First-principles data

| formula | space group | system | method | remark | result |
|---|---|---|---|---|---|
| the reaction TaF* → Ta* + F* on Si-terminated TaSi2(10-12) | - | - | rev-vdW-DF2 | - | Ta–F distance in the transition state, breaking bond 2.84 angstrom; magnitude of the TS imaginary frequency with the slab atoms held fixed 51 cm^-1; q_Bader(ads) at the TS -0.21 e; zero-point vibrational energy correction to the forward reaction barrier -0.01 eV |
| beta-Si3N4 | - | Ti interstitial, charge +1, spin 3/2, about S6 symmetry, nucleus: Si with 4 N at 1.71 to 1.76 Å, 2.82 Å from the atom with the most spin, mean of 6 alike | DD-PBE0 on HSE06 geometries | - | net spin within the atom's Voronoi cell 0.028 electrons |
| isolated system of one neutral beryllium atom and one neutral cadmium atom | - | lowest-energy state found, μ > 0 for Cd(δ+) polarity | scalar-relativistic r2SCAN | - | permanent dipole moment (PDM) at R = 0.125 Å -0.66 D; permanent dipole moment (PDM) at R = 0.15 Å -0.71 D; permanent dipole moment (PDM) at R = 0.2 Å -0.55 D; permanent dipole moment (PDM) at R = 0.25 Å -0.40 D; permanent dipole moment (PDM) at R = 0.3 Å -0.48 D; permanent dipole moment (PDM) at R = 0.35 Å -0.68 D |
| gaseous RuCp(allyl)⁺ | - | cation of: (allyl)(cyclopentadienyl)ruthenium | ωB97M-V//ωB97X-D3(BJ) | - | ground-state multiplicity 2 |
| Mn solutes at the symmetric Σ7 (21-30)[0001] tilt boundary in hcp Ru | - | substitutional (Ru replaced), solute loading 3.28 atoms per nm² | r2SCAN + Landauer transport | this method missed its lab check on pure metals' clean boundaries; what a magnetic solute adds depends strongly on the functional; may not be converged | specific resistance of the spin-up channel 1.52 fΩ m²; RA_↓ 1.49 fΩ m² |
| amorphous TiO2 surface with an OH density of 4.1 nm⁻² | - | reaction O-[C5H13O2Si]* + MoCl5 → O-MoCl4* + [C5H13O2Si]Cl at a full inhibitor layer of trimethoxy(propyl)silane (bound by Si(nPr)(OMe)3 + H* → SiC5H13O2* + CH4O; 2.0 per nm²), simulation cell cross-section 1.46 nm² | r2SCAN+rVV10 | an unconfirmed saddle; one patch of a glass that a learned potential made | transition-state Si–Cl distance (reacting atoms) 2.43 angstrom; transition-state Mo–O distance (reacting atoms) 1.97 angstrom; transition-state Si–O distance (reacting atoms) 1.86 angstrom; transition-state Mo–Cl distance (reacting atoms) 2.49 angstrom |
| gas-phase dissociation ZrEtCl2 → ZrCl2 + C2H5 | - | - | ωB97M-V//ωB97X-D3(BJ) | not checked against measurements | dissociation energy at 0 K 3.00 eV |
| the reaction HCHO* → HCO* + H* on Sc/Si-terminated ScSi(010) (axes c < a < b) | - | - | harmonic transition-state theory on rev-vdW-DF2 | this method missed its lab check on barriers; the program warned about an electronic state | log10 of the reverse reaction rate per site in s⁻¹ at unit coverages and 300 °C 6.2 |
| InGaZnO4 | P2/m | interstitial F, Ga and Zn ordered in rows, charge -1 | r²SCAN | such values missed their lab check, which had only other elements | ΔEB(Ga 2p) w.r.t. perfect bulk (initial-state approx., 1 atom, 2.0 Å from defect center) -0.50 eV; initial-state Zn 2p core-level binding-energy shift relative to the perfect crystal, averaged over 2 atoms 2.0 Å from the defect center -0.63 eV; initial-state In 3d core-level binding-energy shift relative to the perfect crystal, averaged over 3 atoms 3.0 Å from the defect center -0.17 eV |
| antipolar ZrO2 (orthorhombic, Pbca, No. 61) with an overall Si cation-site occupancy of 6.25% and dopants filling consecutive cation planes in sequence parallel to the polar phase's ac plane | - | unstrained Zr30Si2O64 supercell | GGA-PBEsol | not checked against measurements | energy above the polar orthorhombic phase (Pca2_1) 9.1 meV per formula unit |
| gas-phase ion-pair formation e⁻ + CoCp(NH3) → CoCp⁻ + NH3⁺ + e⁻ | - | - | PBE0-D3(BJ)//ωB97X-D3(BJ) | not checked against measurements; a structure keeps a stray imaginary mode | thermochemical threshold at 0 K 10.52 eV |
| an adlayer of CN on Si-terminated tetragonal WSi2(112) | - | 1.24 nm² cell | rev-vdW-DF2 | not checked against measurements; the surface itself rearranges; may be far too high, as forms that rebuild the surface were set aside | adsorbate formation energy, averaged over all adsorbates at 11.3/nm², with respect to CH4(g), NH3(g) and H2(g) 2.72 eV; adsorbate formation energy, averaged over all adsorbates at 12.9/nm², with respect to CH4(g), NH3(g) and H2(g) 2.74 eV |